DFT results

formula, space group, case, method, remark, result
Mg2BeS3, "Cc, No. 9", -, r²SCAN, without LO-TO splitting, top optical phonon 504 cm-1
ScGa2N3, Immm, on the lattice of ScIn2N3, HSE06, -, calculated band gap 1.14 eV